{"formula": "orthorhombic Mn2LaSi2N", "sg": "Cmmm, orthorhombic", "case": "uniaxial [100] strain of +1%", "xc": "HSE06", "computed energy gap [eV]": 0.00}
{"formula": "triclinic GaIn3Y4O12", "sg": "P-1, triclinic", "xc": "mBEEF", "remark": "doubtful: it includes the strain energy of another functional's geometry", "formation energy [eV atom⁻¹]": -2.85}
{"formula": "CuCoF4", "sg": "Immm", "xc": "HSE06", "magnetic moment per atom [Bohr magnetons per atom]": 0.17}
{"formula": "trigonal Pb2BaTe3", "sg": "P-3m1, trigonal", "xc": "evGW0@PBEsol", "computed energy gap [eV]": 1.76}
{"formula": "Pt2CoAl3", "sg": "P4/mmm", "xc": "LDA (VWN)", "DOS near EF (about ±0.2 eV) [states/eV per atom]": 0.560}
{"formula": "Co2Pd6Ni", "sg": "Fmmm", "case": "-0.75% biaxial strain in the (001) plane", "xc": "EAM (force field)", "cell volume per atom [Å³ per atom]": 13.6}
{"formula": "monoclinic ScBr2I", "sg": "C2/m, monoclinic", "case": "+2.4% equibiaxial strain in (001), other strain components zero", "xc": "rev-vdW-DF2", "remark": "doubtful", "CBM effective mass [mₑ]": 1.40}
{"formula": "tetragonal Ga5FeNi4", "sg": "P4/mmm, tetragonal", "xc": "r2SCAN", "computed energy gap [eV]": 0.00}
{"formula": "tetragonal Cu2PtMn", "sg": "P4/mmm, tetragonal", "xc": "HSE03", "magnetic moment per atom [Bohr magnetons per atom]": 1.19}
{"formula": "GaAl3N3Sb", "sg": "P3m1", "xc": "r2SCAN-L", "DOS near EF (about ±0.2 eV) [states/eV per atom]": 0.135}
{"formula": "tetragonal Al2MoTi3", "sg": "P4/mmm, tetragonal", "case": "P = 8 GPa", "xc": "LAK", "cell volume per atom [Å³ per atom]": 15.7}
{"formula": "monoclinic Cd2Na2RbCsO4", "sg": "C2, monoclinic", "xc": "HSE06", "computed energy gap [eV]": 2.66}